CuSc₂Se₄ [I4₁/amd], Se-site Cl (Cl_Se), 1 out of 16 by r2SCAN meta-GGA => unit-cell edge length a 7.705 Å, length of lattice vector c 10.92 Å, average bond length at the dopant site (4 nearest neighbors) 2.771 Å, relative change in mean atomic volume 0.585 %
NbYSi [P4/nmm], Nb-site Sc (Sc_Nb), 1 out of 8 by DFT (PBEsol) => density of states within about 0.4 eV of the Fermi energy 0.827 states/eV per atom
ZnRh₄Zr₂Sc [R-3m], Zn-site Hg (Hg_Zn), 1 out of 4 by r²SCAN+rVV10+SOC (remark: doubtful: it includes the strain energy of another functional's geometry) => ΔE_sub 0.49 eV
Pb₃MgS₄ [R-3m], (10-10) face, t_film = 3.5 Å by r2SCAN meta-GGA => mean nearest-neighbor separation 2.560 Å, distance between the top and bottom atomic planes of the slab 3.516 Å, closest atom–atom distance 2.280 Å
UTi2O6 [C2/m], (010) surface, 5.6 Å film by DFT (PBEsol) => EA 3.56 eV
Ba2Au4Ga3Sn [P-4m2], neutral Au vacancy (site 3 of 3), 30-atom cell, from the pure elements by MACE-MPA-0 (machine-learned potential) => ΔEf 1.42 eV
Mg₄BaGe₃ [P4/mmm], neutral Ge vacancy (V_Ge) (5-fold site), relative to the pure elements, supercell of 32 atoms by HSE06 hybrid DFT (remark: doubtful: it includes the strain energy of another functional's geometry) => ΔEf 1.99 eV
CoFe₆Ge [R-3m], neutral Ge-on-Co antisite defect (Ge_Co), cell size N_atoms = 32 by r2SCAN meta-GGA => density of states within about 0.4 eV of the Fermi energy 0.597 states/eV per atom, spin polarization around the Fermi energy -42.30 %, max. atomic spin moment ms 2.934 μ_B
ScSeS [P-1], (100) surface, 3.7 Å film by HSE06 hybrid DFT => ionization potential (IP) 5.71 eV
HgAg₂SiSe₂Te₂ [C2] by B1WC => calculated widest gap in the density of states around EF 0.889 eV, calculated occupied-unoccupied gap 0.889 eV
B20 CoSi, Co-site Nb (Nb_Co), 1 out of 16 by WC (remark: doubtful: it includes the strain energy of another functional's geometry) => ΔE_sub 2.79 eV
In₅Ir₂Ba [Immm], (100) face, t_film = 10.9 Å by DFT-LDA => density of states within about 0.2 eV of the Fermi energy 0.539 states/eV per atom
InY₂P [R-3m], (11-20) face, t_film = 7.7 Å by HSE06 hybrid DFT => calculated bandgap energy 0.00 eV
Al₂GaP₂Sb [I-4m2], Al-site Zn (Zn_Al), 1 out of 10 by rVV10 (remark: doubtful) => calculated widest gap in the density of states around EF 0.625 eV
AlTa₃C₂ MAX phase, C-site P (P_C), 1 out of 16 by r2SCAN meta-GGA => ΔE_sub 2.53 eV
ZnRh₃Cr₂ [P4/mmm], (101) face, t_film = 11.3 Å by r2SCAN meta-GGA => density of states within about 0.2 eV of the Fermi energy 0.865 states/eV per atom, spin polarization around the Fermi energy 58.56 %, max. atomic spin moment ms 3.693 μ_B